{"formula": "tetragonal AlGa2LaMg", "sg": "I-4m2, #119", "case": "neutral Al-on-Mg antisite defect (Al_Mg), 25-atom supercell, referenced to the pure elements", "xc": "BLYP", "remark": "doubtful: it includes the strain energy of another functional's geometry", "formation energy [eV]": -0.05}
{"formula": "ZrRh3B", "sg": "Pm-3m", "case": "Cu substituting for Rh, 1 in 24", "xc": "TM", "theoretical gap between filled and empty levels [eV]": 0.000}
{"formula": "orthorhombic Mo5B3", "sg": "Fmmm, #69", "xc": "SG4", "density of states within about 0.4 eV of the Fermi level [states/eV per atom]": 0.511}
{"formula": "rhombohedral Pt3Ba8S", "sg": "R-3m, #166", "xc": "r²SCAN", "formation energy [eV per atom]": -0.92}